Na4PdIn3O8 (C2/m) | r2SCAN | formation energy -1.65 eV per atom
tetragonal Nb14MoGa (P4/mmm, tetragonal) | r2SCAN | density of states at the Fermi energy 1.15 per eV per atom
monoclinic Mg2MnPd8 (C2/m, monoclinic) | r2SCAN | Mn 3d electron count per atom (filled states) 5.4 | barycentre of the filled part of the Mn 3d band referenced to the Fermi energy -3.01 eV | Pd 4d electron count per atom (filled states) 9.5 | barycentre of the filled part of the Pd 4d band referenced to the Fermi energy -2.53 eV
tetragonal CaIrPtGe2 (P4/nmm, tetragonal) | r2SCAN | electric field gradient V_zz at Ca 0.42 ×10²¹ V/m² | quadrupole asymmetry parameter for calcium 0.00 | Ca quadrupolar coupling constant C_Q (absolute value) 0.411 MHz | frequency of the uppermost Ca NQR line 0.088 MHz
monoclinic Nb2OF8 (P2/c, monoclinic) | r²SCAN+rVV10 | effective mass of electrons 18.00 m_e
triclinic C20H26O16Zn2 (P-1, triclinic) | r²SCAN+rVV10 | volume per atom 8.8 Å3/atom
tetragonal Pu2SbTe (P4/mmm, tetragonal) | r²SCAN+rVV10 | density of states at the Fermi level with spin-orbit coupling 2.35 per eV per atom
Ca2AcRuO6 (Pc) | r2SCAN | electron effective mass along the b axis 9.6 m_e | electron effective mass in a direction tilted 5 degrees from the a axis 11 m_e | effective electron mass at 5° to the ab-plane normal 20 m_e
tetragonal NbNi6In (P4/mmm, tetragonal) | r2SCAN | Nb 4d electron count per atom (filled states) 4.4 | barycentre of the filled part of the Nb 4d band referenced to the Fermi energy -3.56 eV | Ni 3d electron count per atom (filled states) 8.9 | barycentre of the filled part of the Ni 3d band referenced to the Fermi energy -2.06 eV | In 5s electron count per atom (filled states) 1.3 | barycentre of the filled part of the In 5s band referenced to the Fermi energy -6.86 eV
BaZn2P2 (I4/mmm) | r2SCAN | formation energy -0.82 eV per atom
Na6OSI2 (Fm-3m) | r²SCAN shifted to the HSE06 gap | static index of refraction (electronic only) 1.83 | high-frequency relative permittivity 3.34 | refractive index at 589 nm 1.89 | Abbe number 18 | direct optical absorption onset E_onset at 1 μm⁻¹ 3.47 eV | calculated absorption onset relative to the band gap 0.02 eV
rhombohedral TiV2C2 (R-3m, rhombohedral) | r2SCAN | distance between the nearest vanadium and carbon atoms 2.01 angstrom | distance between the nearest titanium and carbon atoms 2.16 angstrom